First-principles data

compound, method, remark, reaction energy from total electronic energies [eV], "reaction free energy ΔG(T = 200 °C, p_i = 1 bar for each gas) [eV]", "reaction free energy ΔG(T = 300 °C, p_i = 1 bar for each gas) [eV]", "reaction free energy ΔG(T = 400 °C, p_i = 1 bar for each gas) [eV]"
the reaction MoOCl3(g) + 3/2 H2O(g) → Mo(s) + 5/4 O2(g) + 3 HCl(g), optB88-vdW//rev-vdW-DF2, "this method missed its lab check, putting depositions too far uphill", 6.72, 5.56, 5.37, 5.19